Simulation summary

We ran r²SCAN on LiBeSb [P4/nmm, no. 129] and found that its calculated density is 4.494 g/cm3, its average nearest-neighbor distance is 2.559 angstrom, its a is 3.889 angstrom, its unit cell dimension c is 6.730 angstrom and its average of the 10 shortest interatomic distances from the Be site is 2.908 angstrom.

When InBiO4 [C2/c, no. 15] is calculated with r²SCAN (remark: doubtful: the gap is so narrow that the bands may be crossed or inverted), the computed band gap is 0.05 eV.

When Rh3NiGa2 [P-3m1, no. 164] is calculated with vdW-DF-cx, the magnetization M is 0.15 μ_B/atom.

When ZnInGa [P4/nmm] is calculated with PET-OMAD-S (machine-learned potential), the wavenumber of the lowest-lying optical phonon at the Brillouin zone centre (negative if imaginary) is 46.35 cm⁻¹.

We ran HSE on WCu3 [Pmm2, no. 25] (remark: doubtful: it includes the strain energy of another functional's geometry) and found that its E_f is 0.46 eV per atom.

We ran WC on SrGaTaS5 [C2/c] and found that its computed band gap is 0.19 eV.

When Zn7Se2Te5 [R3m, no. 160] is calculated with GGA-PBEsol (remark: without LO-TO splitting), the maximum zone-center phonon frequency (no LO-TO splitting) is 227 cm⁻¹.

When ordered Ca2SeBr0.5Cl1.5 [Cm, no. 8] is calculated with r²SCAN+SOC, the V/N is 28.6 Å³ per atom.